First-principles data

We ran r2SCAN on hcp Mg and found that its electron-phonon resistivity at 300 K is 4 μΩ·cm. When it is measured, the resistivity is 4.4 μΩ cm (bulk value).

When the Ta-Nb compound TaNb (space group Pm-3m, cubic) (constrained to the TaMo lattice) is calculated with PBEsol, the electron-phonon resistivity at 300 K is 11 μΩ·cm. In experiments on unstrained Nb0.5Ta0.5 (alloy, Im-3m), the resistivity is 16.66 μΩ cm (300 K, drawn wire).